Formula  Symmetry  Functional  Result
HfSeS  P3m1, trigonal  r2SCAN  crystallographic density D_x 6.40 g cm⁻³; energy relative to competing phases 2 meV per atom; cohesive energy per atom 5.63 eV/atom
Lu4Pt7Ge6  Im-3m  r2SCAN  crystallographic density D_x 13.96 g cm⁻³; energy relative to competing phases 24 meV per atom; cohesive energy per atom 5.69 eV/atom; electronic DOS g(E_F) 0.37 per eV per atom